Computed values

When Cd₂HgSeTe₂ [I4̄m2] is calculated with PET-OMat-S (machine-learned potential), the Hill-averaged shear modulus GH is 14.16 GPa, the isotropic Young's modulus in the Voigt–Reuss–Hill (VRH) scheme is 37.67 GPa, the Hill-averaged Poisson ratio is 0.330, the speed of sound (longitudinal, polycrystalline) is 3.017 km/s, the aggregate shear-wave velocity VS is 1.520 km/s and the θD from elastic constants is 156.2 K.

When Al substituting for Ag in hcp Ag [P63/mmc] (1 in 36) is calculated with DFT-r2SCAN (remark: doubtful), the substitutional energy is -0.41 eV.

When V_{W}⁰ (site 2 of 2) in TaNb₃W₂C₃ [P3m1] (36-atom cell, from the pure elements) is calculated with MACE-MPA-0 (machine-learned potential), the E_form is 2.97 eV.

When Hf2CuGe [P21/m] is calculated with DFT-r2SCAN, the a-axis length is 5.326 Å, the b-axis lattice constant is 3.740 Å, the lattice parameter c is 7.566 Å, the crystal density is 11.61 g/cm3, the ⟨dNN⟩ is 2.573 Å and the lattice angle β of the conventional cell is 110.6 °.